{"formula": "oxygen vacancy in amorphous InGaZnO4 (cooling rate 3 K/ps)", "case": "168-atom sample no. 2", "xc": "HSE06 (relaxed in HSE06) + transition-state theory with r2SCAN prefactors", "remark": "a learned potential made the glass; not checked against measurements; corrected for the glass's own relaxation", "log₁₀ Dq (cm² s⁻¹), q = +2, at 100 °C": -20.3, "log₁₀ Dq (cm² s⁻¹), q = +2, at 200 °C": -15.9, "log₁₀ Dq (cm² s⁻¹), q = +2, at 300 °C": -13.0, "log₁₀ Dq (cm² s⁻¹), q = +2, at 400 °C": -11.0}